DFT results

formula  space group  system  functional  remark  result
a-InGaZnO4 (cooling rate 270 K/ps)  -  O atom (bonded to 1 In, 1 Ga and 1 Zn; 3.60 Å from the defect) at an O vacancy (charge 0; the missing O was bonded to 2 In and 1 Zn; nearest metals Zn at 1.7 Å, In at 1.8 Å, In at 2.3 Å, Ga at 3.2 Å and Ga at 3.2 Å)  r²SCAN  such values missed their lab check; a learned potential made the glass  ¹⁷O C_Q 5.14 MHz; electric field gradient asymmetry parameter 0.23
single interstitial Sn atom in a-SiO2  -  q = +2, EF = Eg/2 above the VBM, average of the lowest-energy sites of all cells  r²SCAN  not checked against measurements; a learned potential made the glass  solution energy relative to bulk Sn 2.83 eV; E_sol (ref. free Sn atom) -0.30 eV
amorphous multicomponent oxide with In, Ga and Zn cations in a mole ratio of 1:3:2  -  O atom (neighbours Ga at 1.96 Å (which has 5 O), Zn at 1.97 Å (4 O), Zn at 1.98 Å (5 O), Zn at 2.06 Å (4 O); 3.55 Å from the defect) at an O vacancy (charge 0; the missing O was bonded to 1 In, 1 Ga and 2 Zn; nearest metals Ga at 1.4 Å, Zn at 1.4 Å, In at 2.5 Å, Zn at 2.7 Å and Zn at 3.4 Å), 1 eV smearing, energy calibration from the experimental ZnO peak position  LAK with a full core hole on r²SCAN geometries  such values missed their lab check; a learned potential made the glass  photon energy at which the O K-edge absorption cross section first reaches 0.25 Mb 532.11 eV; center of gravity of the O K-edge absorption from 528 to 548 eV 538.92 eV; O K-edge NEXAFS peak position (1st of 2) 535.2 eV; energy position of oxygen K-edge XANES peak 2 of 2 540.3 eV
cobalt disilicide (CoSi2)  Fm-3m  unsupported (111) film with a thickness of 3.99 nm, made, atomic layers: 39, termination: Si on Co (both surfaces), as-cut outer layer spacing: 0.77 Å  PBEsol on rescaled r²SCAN geometries  -  density of states at the Fermi level 0.410 states/(eV atom)
interstitial H in amorphous In-Ga-Zn oxide (In:Ga:Zn = 3:1:2)  -  mean over sites  HSE06 (relaxed in HSE06)  a learned potential made the glass; not checked against measurements; some of its traps are shallow in r2SCAN, and may ionise in a larger cell  relative energy of OH beside two trapped electrons with respect to the hydride (q = -1) -0.26 eV
gas-phase conversion of MoO2I2 to MoO2(CH3O)I via protonolysis by CH3OH with release of HI  -  -  ωB97M-V//ωB97X-D3(BJ)  this method missed its lab check on transition metals' reaction enthalpies  enthalpy of reaction at 298 K 0.5 kJ mol⁻¹; reaction Gibbs free energy (T = 100 °C, p = 1 bar) 1.7 kJ mol⁻¹; reaction Gibbs free energy (T = 200 °C, p = 1 bar) 2.2 kJ mol⁻¹; reaction Gibbs free energy (T = 300 °C, p = 1 bar) 2.7 kJ mol⁻¹; reaction Gibbs free energy (T = 400 °C, p = 1 bar) 3.2 kJ mol⁻¹
BO adsorbed on Ru/Si-terminated CsCl-type RuSi(110)  -  -  RPBE//rev-vdW-DF2  the same calculation in rev-vdW-DF2 missed its lab check  ΔE_form with BH3, H2O and H2 gases as the energy reference -1.26 eV
RhF6/Al(CH3)3/H2 thermal ALD of RhAl (dosed in that order) on Al/Rh-terminated RhAl(110)  -  doses: 10 Pa for 2 s then 100 Pa for 10 s then 100 Pa for 10 s, with 5 s purges  a mean-field microkinetic model on r²SCAN+rVV10//rev-vdW-DF2 (worse than guessing on published processes)  this model missed its lab check; saturation is unsure, as dense layers rebuild the surface; the window has gaps; a dose's limit may be the assumed depth at some temperatures  ALD window lower temperature limit, 50–400 °C scan 250 °C